DFT results

formula, space group, functional, remark, excess enthalpy over a mechanical mixture of P1 Ge4RuP4 and P1 Sn4RuP4 [meV per atom]
Sn2Ge2RuP4, P1, PBEsol0, doubtful: it includes the strain energy of another functional's geometry, 36.74